Computed values

Formula, Symmetry, Functional, Remark, Result
ZrRb2I4Br2, I4/mmm, r2SCAN+rVV10, -, density of states effective mass for electrons 3.3 m_0; effective conduction band density of states (300 K) 1.5e+20 per cm³; ΔE to next CB 0.16 eV; effective mass (holes) 0.92 m_0; density-of-states mass m_d* for holes 1.7 m_0; 300 K effective density of valence-band states N_V 5.4e+19 per cm³
Fe7CoCa2Sr6O24, Cmm2, r2SCAN+U, -, 3d-projected electron count per Co site in the occupied bands 6.7; band center ε_3d − E_F of occupied Co states -5.25 eV; 3d-projected electron count per Fe site in the occupied bands 5.6; band center ε_3d − E_F of occupied Fe states -6.05 eV; 2p-projected electron count per O site in the occupied bands 5.1; band center ε_2p − E_F of occupied O states -2.70 eV
Cd2Cs3F7, I4/mmm, r2SCAN, -, bulk modulus B 46 GPa
RuCdLi2F8, Cmmm, r2SCAN, -, density of states effective mass for electrons 29 m_0; effective conduction band density of states (300 K) 4e+21 per cm³; energy of the next same-spin conduction band above the lowest conduction band 0.09 eV; density-of-states mass m_d* for holes 27 m_0; 300 K effective density of valence-band states N_V 3.5e+21 per cm³; separation of the two highest valence bands in the VBM spin channel 0.68 eV
TaLiO2F2, P21/c, r2SCAN, -, valence-band hole effective mass at an angle of 2° to c 3.4 m_0; hole effective mass along b 9.0 m_0; hole effective mass at 2° from the normal to the bc plane 35 m_0
Zn2Rh3Ca, P6/mmm, r2SCAN, -, width of the energy range where the principal components of Re ε differ in sign 0.00 eV; mean interband ε″ (800–2500 nm) 61
FeMn2, I4/mmm, r2SCAN, -, 3d-projected electron count per Mn site in the occupied bands 5.7; band center ε_3d − E_F of occupied Mn states -2.57 eV; 3d-projected electron count per Fe site in the occupied bands 6.7; band center ε_3d − E_F of occupied Fe states -2.55 eV
InZn3AgS5, P1, r2SCAN, -, C44 24.5 GPa; C55 22.0 GPa; C66 21.5 GPa; C14 0.2 GPa; C15 -0.3 GPa; C16 0.4 GPa
LiNaTeS3, P21/m, r2SCAN, -, electron effective mass m_e* along the b direction 0.15 m_0; effective mass of electrons at an angle of 5° to the crystallographic c axis 0.74 m_0; m_e* at 5° from the (100) plane normal 1.1 m_0
Bi2InTi8, C2/m, r2SCAN, -, maximum ρλ over the transport axes 165 ×10⁻¹⁶ Ω m²
Ni12Yb2As7, P-6, r2SCAN, -, DOS(E_F) (with SOC) 0.91 per eV per atom
W3Ni2N, P4132, r2SCAN, -, C11 519 GPa; C12 231 GPa; C44 190 GPa
MnNi3Al2, P-3m1, r2SCAN, -, shortest Ni–Al bond length 2.47 Å; shortest Mn–Ni bond length 2.49 Å
TiHfAs, Pnma, r2SCAN, -, magnitude of the Ti spin magnetic moment with spin-orbit coupling 0.26 μ_B
Ir4La8Ca, C2/m, r2SCAN, "metallic, and in good metals electrons carry most of the heat", B/G 2.55; longitudinal speed of sound 2.75 km/s; shear-wave speed c_s 1.40 km/s; mean sound velocity v_m 1.56 km/s; Debye temperature θ_D 142 K; amorphous limit of the lattice thermal conductivity 0.29 W m⁻¹ K⁻¹
Zr4SiSb7, Pm, r2SCAN, -, 5p-projected electron count per Sb site in the occupied bands 3.4; band center ε_5p − E_F of occupied Sb states -3.22 eV